Computed values

crystal; space group; theory; bulk modulus K [GPa]
GaZrNbO6; P321, no. 150; r²SCAN; 209
YBi2I3; P31m, no. 157; r2SCAN+rVV10; 8